Task: estimate the r2SCAN+rVV10 result for Mo_2 on single-layer MoS2 (most stable 3D or vertical isomer).
Answer: shortest Mo-Mo bond length in the cluster 2.03 Å, closest contact with a surface S atom 2.62 Å, net atomic charge summed over the cluster, Bader method 0.56 e, total Hirshfeld spin moment of the cluster 1.0 μ_B and adhesion energy from a single-point free-cluster reference at the supported geometry (positive if bound) 1.32 eV

Q: What does r2SCAN+rVV10 give for a 4-atom Mo cluster on bare Si0.5Ge0.5(100), with buckled dimers (p(2×2)) (lowest flat-lying form) (remark: may include a change of the surface itself; an atom lies within the surface; the flat form isn't level)?
A: The shortest Mo-Mo bond length in the cluster is 2.32 Å, the closest contact with a surface Si atom is 2.56 Å, the net atomic charge summed over the cluster, Bader method is 1.54 e, the total Hirshfeld spin moment of the cluster is 0.0 μ_B and the adhesion energy from a single-point free-cluster reference at the supported geometry (positive if bound) is 11.85 eV.

Task: estimate the r2SCAN+rVV10 result for Mo ad-cluster of 3 atoms on Ta(110) (most favorable lying-down configuration).
Answer: shortest Mo-Mo bond length in the cluster 2.50 Å, closest contact with a surface Ta atom 2.46 Å, net atomic charge summed over the cluster, Bader method -1.05 e, total Hirshfeld spin moment of the cluster 0.0 μ_B and adhesion energy from a single-point free-cluster reference at the supported geometry (positive if bound) 12.29 eV

Task: estimate the r2SCAN+rVV10 result for a 4-atom Mo cluster on TiN(111), with a full layer of O in the places of the next N (lowest heaped or upright form) (remark: an idealized termination).
Answer: shortest Mo-Mo bond length in the cluster 2.24 Å, closest contact with a surface O atom 2.10 Å, net atomic charge summed over the cluster, Bader method 2.17 e, total Hirshfeld spin moment of the cluster 1.0 μ_B and adhesion energy from a single-point free-cluster reference at the supported geometry (positive if bound) 6.01 eV

Task: estimate the r2SCAN+rVV10 result for a 3-atom Mo cluster on α-cristobalite SiO2(101) with 4.9 NH2 per nm² (lowest flat-lying form) (remark: may include a change of the surface itself; the surface is metastable, as it has a lower form).
Answer: shortest Mo-Mo bond length in the cluster 2.20 Å, closest contact with a surface N atom 2.39 Å, net atomic charge summed over the cluster, Bader method 0.11 e, total Hirshfeld spin moment of the cluster 1.6 μ_B and adhesion energy from a single-point free-cluster reference at the supported geometry (positive if bound) 2.18 eV

Q: What does GGA-PBEsol give for Mo_6 on clean β-Mo2N(001) (most stable 3D or vertical isomer)?
A: The shortest Mo-Mo bond length in the cluster is 2.38 Å, the closest contact with a surface N atom is 2.03 Å, the net atomic charge summed over the cluster, Bader method is 0.48 e, the total Hirshfeld spin moment of the cluster is 0.0 μ_B and the adhesion energy from a single-point free-cluster reference at the supported geometry (positive if bound) is 17.67 eV.

Task: estimate the GGA-PBEsol result for a 4-atom Mo cluster on bare RuO2(110) (lowest heaped or upright form) (remark: the slab's magnetism may be an artefact).
Answer: shortest Mo-Mo bond length in the cluster 2.31 Å, closest contact with a surface O atom 1.91 Å, net atomic charge summed over the cluster, Bader method 3.05 e, total Hirshfeld spin moment of the cluster 0.0 μ_B and adhesion energy from a single-point free-cluster reference at the supported geometry (positive if bound) 14.70 eV

Task: estimate the r2SCAN+rVV10 result for Mo_3 on a bare (110)-oriented rutile TiO2 substrate (most favorable lying-down configuration) (remark: depends on the slab's thickness).
Answer: shortest Mo-Mo bond length in the cluster 2.31 Å, closest contact with a surface O atom 2.01 Å, net atomic charge summed over the cluster, Bader method 1.95 e, total Hirshfeld spin moment of the cluster 1.1 μ_B and adhesion energy from a single-point free-cluster reference at the supported geometry (positive if bound) 6.36 eV

Q: What does r2SCAN+rVV10 give for Mo_6 cluster on the bare buckled-dimer Si(100) surface in its p(2×2) cell (most stable 3D or vertical isomer) (remark: may include a change of the surface itself; an atom lies within the surface)?
A: The shortest Mo-Mo bond length in the cluster is 2.30 Å, the closest contact with a surface Si atom is 2.39 Å, the net atomic charge summed over the cluster, Bader method is 1.43 e, the total Hirshfeld spin moment of the cluster is 1.5 μ_B and the adhesion energy from a single-point free-cluster reference at the supported geometry (positive if bound) is 16.87 eV.

Task: estimate the r2SCAN+rVV10 result for a 4-atom Mo cluster on hydroxylated monoclinic HfO2(-111), with 2.3 terminal OH and 2.3 bridging OH per nm² (most favorable lying-down configuration).
Answer: shortest Mo-Mo bond length in the cluster 2.24 Å, closest contact with a surface O atom 2.14 Å, net atomic charge summed over the cluster, Bader method 0.64 e, total Hirshfeld spin moment of the cluster 1.6 μ_B and adhesion energy from a single-point free-cluster reference at the supported geometry (positive if bound) 5.44 eV

Q: What does r2SCAN+rVV10 give for the clean GaN(10-10) surface with an adsorbed Mo_4 cluster (most favorable lying-down configuration)?
A: The shortest Mo-Mo bond length in the cluster is 2.12 Å, the closest contact with a surface N atom is 2.10 Å, the net atomic charge summed over the cluster, Bader method is 1.44 e, the total Hirshfeld spin moment of the cluster is 0.9 μ_B and the adhesion energy from a single-point free-cluster reference at the supported geometry (positive if bound) is 8.21 eV.

Q: What does r2SCAN+rVV10 give for a cluster of 3 Mo atoms on a single layer of 1T-HfS2 (most favorable lying-down configuration)?
A: The shortest Mo-Mo bond length in the cluster is 2.40 Å, the closest contact with a surface S atom is 2.41 Å, the net atomic charge summed over the cluster, Bader method is 1.57 e, the total Hirshfeld spin moment of the cluster is 0.0 μ_B and the adhesion energy from a single-point free-cluster reference at the supported geometry (positive if bound) is 5.66 eV.

Q: What does r2SCAN+rVV10 give for a 2-atom Mo cluster on bare α-MoO3(010) (lowest flat-lying form)?
A: The shortest Mo-Mo bond length in the cluster is 2.29 Å, the closest contact with a surface O atom is 1.96 Å, the net atomic charge summed over the cluster, Bader method is 2.51 e, the total Hirshfeld spin moment of the cluster is 0.0 μ_B and the adhesion energy from a single-point free-cluster reference at the supported geometry (positive if bound) is 8.21 eV.